r2SCAN run on MnCoNi2 [I4/mmm], (100) surface, 6.9 Å film finished: total magnetic moment per atom = 1.71 μB/atom
HSE06 run on A15 IrCr₃, Co(Ir) center, doped with 25% cobalt finished: electronic density of states near the Fermi level (within about 0.4 eV) = 0.813 states/eV per atom
PBEsol run on PtB (platinum monoboride) [#164], (112̄0) face, 9.2 Å thick finished: work function Φ = 5.22 eV
SCAN run on Cu-Al compound CuAl₅ [#164], Au(Cu) center, 1/4 substitution (remark: doubtful: it includes the strain energy of another functional's geometry) finished: ΔE_sub = -0.72 eV
r2SCAN run on MgHgZn2Te4 [P3m1], neutral Mg vacancy, 32-atom cell finished: mean radial displacement of the defect's first coordination shell (positive outward) = -0.169 Å, largest displacement of a host atom = 0.173 Å
HSE06 run on BaCoO₃ (barium cobaltite) [#63], (100) face, 11.4 Å thick finished: maximum site-projected spin moment = 2.181 μ_B
HISS run on rhodium zinc silicide Rh₅Zn₄Si [#123], (101) face, 8.7 Å thick finished: calculated VBM–CBM gap = 0.00 eV
r2SCAN run on Ti-Ag compound Ti₂Ag [#139], Bi(Ag) center, 1/9 substitution finished: a = 2.923 Å, c = 12.24 Å, mean dopant-site bond length (CN = 12) = 2.983 Å, relative change in volume per atom = 2.005 %
r2SCAN run on Si₄CSn₃ [#8] finished: mean atomic volume = 22.5 Å^3/atom
v2-sregTM run on Ti-Ta-Sn compound Ti₂TaSn [#123] finished: electronic density of states near the Fermi level (within about 0.4 eV) = 0.829 states/eV per atom
PET-OMat-S (machine-learned potential) run on Nb-W-Mo compound NbW₃Mo₂ [#123] (remark: without LO-TO splitting) finished: ω_max(Γ) = 253 cm^-1
LDA run on In₈P₃As₄Sb [#160], neutral V(In) center (site 8 of 8), periodic cell with 48 atoms (remark: doubtful: the moment doesn't fit the electron count, so bands are partly filled on this k-mesh) finished: total magnetic moment per cell = 1.869 μ_B, maximum site-projected spin moment = 0.609 μ_B
HSE06 run on Ca-Ag-Al compound Ca₂AgAl₇ [#99], Mg(Ag) center, 1/4 substitution finished: electronic density of states near the Fermi level (within about 0.4 eV) = 0.204 states/eV per atom
HSE06 run on Pb₂SeTe [#59], neutral V(Te) center, 32-atom host supercell, chemical potentials taken from the elemental phases (remark: doubtful: it includes the strain energy of another functional's geometry) finished: formation energy E_f = 2.23 eV
rev-vdW-DF2 run on Sr2InSn [P21/m] finished: electronic density of states near the Fermi level (within about 0.2 eV) = 0.589 states/eV per atom
rSCAN run on potassium lithium palladium chloride KLiPdCl₆ [#149] (remark: doubtful) finished: electron effective mass = 5.93 mₑ
DD-r2SCANH run on hexagonal perovskite Ta₄Ba₅O₁₅, Sc(Ta) center (3-fold site), 1/4 substitution finished: calculated largest gap near EF = 1.772 eV, calculated electronic gap between occupied and empty levels = 1.490 eV, total magnetic moment per cell = 2 μ_B, maximum site-projected spin moment = 0.658 μ_B [observed: undoped Ta4Ba5O15 (layered perovskite type, P-3m1): band gap = 3.9 eV (powder)]
HSE06 run on ZrTi3N2 [Amm2], (010) surface, 13.9 Å film finished: work function Φ = 3.58 eV
PBEsol run on Mn-Ir-Ga compound MnIr₄Ga₃ [#139], neutral Ga(Mn) center, 32-atom host supercell, chemical potentials taken from the elemental phases finished: formation energy E_f = -0.34 eV
HSE06 run on Ni₂TeSe₃, 2D form finished: electronic density of states near the Fermi level (within about 0.4 eV) = 0.248 states/eV per atom
HSE06 run on GaZn₂NiIr₂Zr₃ [#8], neutral Ni(Zn) center, periodic cell with 27 atoms finished: electronic density of states near the Fermi level (within about 0.4 eV) = 0.531 states/eV per atom
optB88-vdW run on Pd-Au-In-Sn compound Pd₃Au₂In₂Sn [#160] (remark: doubtful: it includes the strain energy of another functional's geometry) finished: heat of formation = -0.18 eV atom⁻¹
HSE06 run on Co-Cu-Ni compound Co₃Cu₃Ni₂ [#10] finished: calculated VBM–CBM gap = 0.00 eV
LDA run on La-Co-Ga compound LaCo₂Ga₅ [#71], (100) face, 9.9 Å thick finished: work function Φ = 4.47 eV